{"formula": "(010) NbW surface", "sg": "Cmmm", "case": "9.0 Å slab", "xc": "GGA-PBEsol", "work function [eV]": 4.7}
{"formula": "AgGaAsBr", "sg": "Cc", "case": "(010) surface, 8.3 Å film", "xc": "GGA-PBEsol", "electron affinity [eV]": 3.9}
{"formula": "Bi2InSbTe6", "case": "sheet", "xc": "LAK", "remark": "doubtful", "ionization potential [eV]": 5.0}
{"formula": "NbSTe", "sg": "R3m", "xc": "PBE+D3(BJ)", "energy of formation [eV per atom]": -0.8}
{"formula": "ordered Ga0.5Al0.5Sb0.25As0.75", "sg": "Fmm2", "xc": "GGA-PBE", "mean distance from Sb to its 4 nearest neighbours [Å]": 2.648}
{"formula": "ordered In0.2Ga0.8As0.8P0.2", "sg": "I-4", "xc": "PET-OMat-S+D3(BJ) (machine-learned potential)", "shear modulus (Hill average) [GPa]": 36.83, "Young's modulus (Hill average) [GPa]": 92.90, "elastic constant C11 [GPa]": 105.5, "elastic constant C12 [GPa]": 39.43, "elastic constant C13 [GPa]": 48.68, "elastic constant C33 [GPa]": 98.69}
{"formula": "LiCl", "sg": "Immm", "case": "Se substituting for Cl, under +1.6% of biaxial strain in the (110) plane, 1 in 16", "xc": "GGA-PBE", "calculated widest gap near the Fermi level [eV]": 4.592, "calculated gap between filled and empty levels [eV]": 0.293, "lab value": "undoped LiCl (rock-salt, Fm-3m): band gap = 9.5 eV (approximate)"}
{"formula": "PtSn4", "sg": "C2/c", "case": "V_Pt^0, 30 atoms/cell", "xc": "r²SCAN", "mean outward shift of the defect site's first shell of neighbours [Å]": -0.090, "largest shift of a host atom [Å]": 0.121}